Computed values

crystal  case  method  remark  monolayer thickness d between the uppermost atoms of the uncoated substrate and of the molecules, neglecting H [Å]
clean monoclinic HfO2(-111)  ordered monolayer of the thiol C6H5F9S (R-SH → RS* + H*, R = 1H,1H,2H,2H-perfluorohexyl, H* on a surface anion), grafting density 3.44 molecules/nm², 3 per simulation cell  rev-vdW-DF2  this kind of calculation missed its lab check; protons moved, so the layer isn't quite the equation's product  8.3
bare anatase TiO2(101) slab  ordered monolayer of the sulfonic acid C8H18O3S (R-SO3H → RSO3* + H*, R = octyl, H* on a surface anion), grafting density 2.58 molecules/nm², 1 per simulation cell  rev-vdW-DF2  this kind of calculation missed its lab check  7.0
unmodified tungsten (110)  ordered monolayer of the amine C12H27N (R-NH2 → RNH2*, R = dodecyl), grafting density 4.04 molecules/nm², 2 per simulation cell  rev-vdW-DF2  this kind of calculation missed its lab check  12.7
bare Cu(100)  ordered monolayer of the carboxylic acid C12H24O2 (R-COOH → RCOO* + ½ H2, R = undecyl), 5.26 molecules per nm², 2 per cell  rev-vdW-DF2  this kind of calculation missed its lab check  15.1
unmodified tantalum (110)  ordered monolayer of the carboxylic acid C9H18O2 (R-COOH → RCOO* + ½ H2, R = octyl), grafting density 3.72 molecules/nm², 2 per simulation cell  rev-vdW-DF2  this kind of calculation missed its lab check; a carboxylate has bent over, and binds through its carbon too  9.1
Si(111), with one H on each top Si atom  ordered monolayer of the alkyne C12H5F17 (Si-H* + R-C≡CH → Si-CH=CHR*, R = 1H,1H,2H,2H-perfluorodecyl), 3.13 molecules per nm², 2 per cell  rev-vdW-DF2  this kind of calculation missed its lab check  14.0
α-cristobalite SiO2(101) with 4.9 single silanols per nm²  ordered monolayer of the aminosilane C10H12F5NSi (O-H* + R-SiMe2(NMe2) → O-SiMe2R* + HNMe2, R = pentafluorophenyl), 2.45 molecules per nm², 2 per cell  rev-vdW-DF2  this kind of calculation missed its lab check  6.2
pristine α-Al2O3(0001)  ordered monolayer of the phosphonic acid C6H7O3P (R-PO(OH)2 → RPO3H* + H*, R = phenyl, H* on a surface anion), grafting density 5.11 molecules/nm², 2 per simulation cell  rev-vdW-DF2  this kind of calculation missed its lab check; protons moved, so the layer isn't quite the equation's product; includes a rearrangement of the surface  7.1
clean monoclinic ZrO2(-111)  ordered monolayer of the phosphonic acid C2H7O3P (R-PO(OH)2 → RPO3H* + H*, R = ethyl, H* on a surface anion), grafting density 2.25 molecules/nm², 1 per simulation cell  rev-vdW-DF2  this kind of calculation missed its lab check; protons moved, so the layer isn't quite the equation's product  4.0
bare rutile SnO2(110)  ordered monolayer of the thiol C8H18S (R-SH → RS* + H*, R = octyl, H* on a surface anion), 4.66 molecules per nm², 2 per cell  rev-vdW-DF2  this kind of calculation missed its lab check; sensitive to the slab's thickness; the slab's gap closes, so charge may pass between its sides  10.0
unmodified gold (111)  ordered monolayer of the phosphonic acid C4H11O3P (R-PO(OH)2 → RPO3H* + ½ H2, R = butyl), grafting density 3.92 molecules/nm², 2 per simulation cell  rev-vdW-DF2  this kind of calculation missed its lab check; without the herringbone reconstruction  6.6
unmodified iridium (111)  ordered monolayer of the phosphonic acid C12H27O3P (R-PO(OH)2 → RPO3H* + ½ H2, R = dodecyl), grafting density 4.49 molecules/nm², 2 per simulation cell  rev-vdW-DF2  this kind of calculation missed its lab check  14.7
unfunctionalized Cu2O(111)  ordered monolayer of the carboxylic acid C9H18O2 (R-COOH → RCOO* + H*, R = octyl, H* on a surface anion), grafting density 3.23 molecules/nm², 1 per simulation cell  rev-vdW-DF2  this kind of calculation missed its lab check; a non-stoichiometric surface may be more stable; protons moved, so the layer isn't quite the equation's product; includes a rearrangement of the surface  8.6
unmodified molybdenum (110)  ordered monolayer of the alkyne C12H5F17 (R-C≡CH → RCC* + ½ H2, R = 1H,1H,2H,2H-perfluorodecyl), grafting density 2.38 molecules/nm², 1 per simulation cell  rev-vdW-DF2  this kind of calculation missed its lab check  11.0
bare Co(0001)  ordered monolayer of the phosphonic acid C4H11O3P (R-PO(OH)2 → RPO3* + H2, R = butyl), 3.81 molecules per nm², 1 per cell  rev-vdW-DF2  this kind of calculation missed its lab check  6.5
unfunctionalized TiN(100)  ordered monolayer of the thiol C8H18S (R-SH → RS* + ½ H2, R = octyl), grafting density 4.48 molecules/nm², 2 per simulation cell  rev-vdW-DF2  this kind of calculation missed its lab check  10.0
clean monoclinic WO3(001)  ordered monolayer of the amine C10H6F17N (R-NH2 → RNH2*, R = 1H,1H,2H,2H-perfluorodecyl), grafting density 1.84 molecules/nm², 1 per simulation cell  rev-vdW-DF2  this kind of calculation missed its lab check  7.4
bare Ru(0001)  ordered monolayer of the phosphonic acid C6H7O3P (R-PO(OH)2 → RPO3H* + ½ H2, R = phenyl), 3.97 molecules per nm², 2 per cell  rev-vdW-DF2  this kind of calculation missed its lab check  7.3
unmodified nickel (111)  ordered monolayer of the thiol C2H6S (R-SH → RS* + ½ H2, R = ethyl), grafting density 4.81 molecules/nm², 1 per simulation cell  rev-vdW-DF2  this kind of calculation missed its lab check  3.4
bare Ag(111)  ordered monolayer of the thiol C6H6S (R-SH → RS* + ½ H2, R = phenyl), 4.63 molecules per nm², 2 per cell  rev-vdW-DF2  this kind of calculation missed its lab check; without the metal adatoms that real thiolates bind  6.1
bare wurtzite ZnO(10-10)  ordered monolayer of the thiol C4H10S (R-SH → RS* + H*, R = butyl, H* on a surface anion), grafting density 3.98 molecules/nm², 2 per simulation cell  rev-vdW-DF2  this kind of calculation missed its lab check  5.7